First-principles data

K4Na2S3 in Ama2, #40 | r2SCAN+rVV10 | net magnetic moment μ 0.0 Bohr magnetons per atom
BiMnTaO6 in P-31c, #163 | r2SCAN+U | magnetic energy difference ΔE = E_other − EFM (lowest-energy other order) -1 meV per magnetic atom
BaRh2Ga in Pmmn, #59 | r2SCAN+rVV10 | net magnetic moment μ 0.0 Bohr magnetons per atom
wurtzite CdSe in P63mc, gap: G0W0, wavelength: 589, thickness: 500 | r2SCAN+rVV10 with independent particles and G0W0's gap, where absorption reaches 1 per μm | photon energy at α = 1 × 10⁴ cm⁻¹ 1.85 eV
MnPdF4 in Pmmm, transition: Curie | r2SCAN+U fit to orders, Monte Carlo | TC (energy-mapping method) 242 K
BaCuScSe3 in C2/m | vdW-DF3-opt2 | enthalpy of formation -1.4 eV atom⁻¹
MgNiH4 in Cmcm, #63 | r²SCAN | atomic volume 7 Å³/atom
LiTlO2 in I41/amd, #141, compare: structure | RPBE against the same structure | ΔE (RPBE) relative to the lower-lying structure in the trial report 83 meV per atom
Sr2Rh3Pd in R-3m, #166 | GGA-PBEsol | net magnetic moment μ 0.0 Bohr magnetons per atom
CsBaNb2S6 in P-3m1, #164 | HSE | calculated lowest direct bandgap 0.89 eV
MnCo in Pm-3m | r²SCAN | enthalpy of formation 0.0 eV atom⁻¹
spinel NiFeAlO4 in Imma, #74 | r2SCAN+U | enthalpy of formation -2.1 eV atom⁻¹